Calculated properties

compound	space group	case	method	remark	average nearest-neighbour interatomic distance [Å]	⟨d_NN⟩ (W site, 6-fold coordination) [Å]
WSSe	R3m	lattice fixed to that of ReSSe	r2SCAN+D3(BJ)	doubtful	2.442	2.461